Calculated properties

Formula & Case & Method & Remark & B 1s BE (vs. E_F, calibrated to one measured line) [eV] \\
\hline
TiN(001)/monoclinic ZrO2(010)/TiN(001) capacitor with excess oxygen (5.5 atoms/nm²) & added B atom (bonded to 2 O at 1.35 Å and 1 N at 1.44 Å; 1.2 Å outside the electrode's outer plane) at interstitial B (1.2 Å outside the electrode's outer plane) in a stack & LAK ΔSCF on r²SCAN geometries & atoms' shifts narrowly missed their lab check; one small model of the interface; includes a wider rearrangement of the stack; the oxide's binding energies are probably too high & 191.47 \\